| Formula | Space group | Method | Bulk modulus B [GPa] |
|---|---|---|---|
| NbW₄Si₁₀ | I4/mmm, #139 | r2SCAN | 223 |